Calculated properties

* β-tungsten monoboride, uniaxially strained by -0.8% along [010]: HISS+SOC density of states N(E) averaged over approximately E_F ± 0.2 eV 0.306 states/eV per atom, avg. Fermi velocity v_F 7.844 10⁵ m/s, E(ε) − E(0) 0.828 meV atom⁻¹, longitudinal stress in uniaxial tension (+) or compression (−) -3.519 GPa
* orthorhombic ScCu3O6 [Cmmm, No. 65], uniaxially strained by -1% along [010]: DFT-PBEsol density of states N(E) averaged over approximately E_F ± 0.2 eV 0.677 states/eV per atom, E(ε) − E(0) 0.805 meV atom⁻¹, longitudinal stress in uniaxial tension (+) or compression (−) -2.378 GPa
* tetragonal Pb2CaNAs [P4/mmm, No. 123]: PBEsol+D3 density of states N(E) averaged over approximately E_F ± 0.2 eV 0.389 states/eV per atom
* Hf3FeIr2 [P4/mmm], +2.4% biaxial strain in the (001) plane: SOGGA (remark: doubtful) density of states N(E) averaged over approximately E_F ± 0.2 eV 0.597 states/eV per atom
* trigonal Au4Ga3Bi3 [P3m1, No. 156]: WC density of states N(E) averaged over approximately E_F ± 0.2 eV 0.417 states/eV per atom
* tetragonal ordered Mg0.5Cd0.5CoTe2 [I-4m2, No. 119]: DFT-r2SCAN density of states N(E) averaged over approximately E_F ± 0.2 eV 0.454 states/eV per atom, degree of spin polarisation around E_F 9.08 %, largest single-site spin moment (m_max) 1.420 μB
* La2CoCuSi4 [Amm2]: DFT-PBEsol density of states N(E) averaged over approximately E_F ± 0.2 eV 0.440 states/eV per atom
* trigonal BaIrSiO6 [P312, No. 149]: TM density of states N(E) averaged over approximately E_F ± 0.2 eV 0.373 states/eV per atom, degree of spin polarisation around E_F 38.43 %, largest single-site spin moment (m_max) 1.336 μB
* TiCo3Pt5 [Imm2]: DFT-r2SCAN density of states N(E) averaged over approximately E_F ± 0.2 eV 0.601 states/eV per atom, degree of spin polarisation around E_F -40.84 %, largest single-site spin moment (m_max) 2.076 μB
* hexagonal MgPtGa [P-62m, No. 189]: DFT-r2SCAN density of states N(E) averaged over approximately E_F ± 0.2 eV 0.356 states/eV per atom, total-energy difference E − E_I4mm -100.3 meV atom⁻¹
* monoclinic ordered IrNiGe1.5Si0.5 [Pm, No. 6], +1.5% biaxial strain parallel to (010): rSCAN density of states N(E) averaged over approximately E_F ± 0.2 eV 0.291 states/eV per atom
* 2H-tantalum ditelluride: HSE06+D3(BJ) density of states N(E) averaged over approximately E_F ± 0.2 eV 0.739 states/eV per atom, ΔE vs. 1T structure -13.09 meV atom⁻¹
* hexagonal TiS (titanium(II) sulfide) [P-6m2, No. 187], at a pressure of 8 GPa: DFT-PBEsol density of states N(E) averaged over approximately E_F ± 0.2 eV 0.167 states/eV per atom, avg. Fermi velocity v_F 2.305 10⁵ m/s
* tetragonal Np2Ni2In [P4/mbm, No. 127], uniaxially strained by +1.2% along [110]: DFT-PBEsol (remark: not the ground state) density of states N(E) averaged over approximately E_F ± 0.2 eV 3.144 states/eV per atom, degree of spin polarisation around E_F 77.89 %, largest single-site spin moment (m_max) 3.154 μB, E(ε) − E(0) 0.622 meV atom⁻¹, longitudinal stress in uniaxial tension (+) or compression (−) 0.737 GPa
* cubic Ni (nickel) [Fm-3m, No. 225]: DFT-PBEsol density of states N(E) averaged over approximately E_F ± 0.2 eV 1.675 states/eV per atom, avg. Fermi velocity v_F 2.802 10⁵ m/s, degree of spin polarisation around E_F -80.03 %, Hill-averaged shear modulus G_H 107.5 GPa, E_VRH 278.5 GPa, elastic modulus C11 315.3 GPa; vs lab value: shear modulus = 75.8 GPa (polycrystal, 293 K, soft), Young's modulus = 200 GPa (fcc), C11 = 244 GPa (single crystal, 298 K)
* orthorhombic TiNbMo5 [Fmm2, No. 42]: DFT (LDA) density of states N(E) averaged over approximately E_F ± 0.2 eV 0.806 states/eV per atom
* orthorhombic VTiTaC3 [Imm2, No. 44]: DFT-r2SCAN density of states N(E) averaged over approximately E_F ± 0.2 eV 0.373 states/eV per atom
* orthorhombic HfGaB4 [Immm, No. 71]: v2-sregTM density of states N(E) averaged over approximately E_F ± 0.2 eV 0.188 states/eV per atom
* tetragonal SrNi2Si2 [I4/mmm, No. 139]: DFT-PBEsol density of states N(E) averaged over approximately E_F ± 0.2 eV 0.614 states/eV per atom, Hill-averaged shear modulus G_H 52.88 GPa, E_VRH 131.9 GPa, elastic modulus C11 191.9 GPa, elastic modulus C12 40.42 GPa, elastic modulus C13 58.60 GPa
* Y5CoHg4 [P4/mmm], at 2 GPa: DFT-PBEsol density of states N(E) averaged over approximately E_F ± 0.2 eV 0.885 states/eV per atom, degree of spin polarisation around E_F -4.64 %, largest single-site spin moment (m_max) 0.889 μB
* monoclinic ordered W0.5Mo0.5PSb [Cm, No. 8], +2.4% biaxial strain parallel to (001): DFT (LDA) density of states N(E) averaged over approximately E_F ± 0.2 eV 0.267 states/eV per atom
* tetragonal Sc5Sb4Se [I4/m, No. 87], uniaxially strained by +1.5% along [100]: DFT (LDA) density of states N(E) averaged over approximately E_F ± 0.2 eV 0.296 states/eV per atom
* rhombohedral PdBiSn [R3m, No. 160]: revTPSS density of states N(E) averaged over approximately E_F ± 0.2 eV 0.487 states/eV per atom
* cubic Au2Ga [Fm-3m, No. 225]: AM05 density of states N(E) averaged over approximately E_F ± 0.2 eV 0.349 states/eV per atom, avg. Fermi velocity v_F 12.65 10⁵ m/s, Hill-averaged shear modulus G_H 9.73 GPa, E_VRH 28.41 GPa, elastic modulus C11 122.0 GPa, elastic modulus C12 115.2 GPa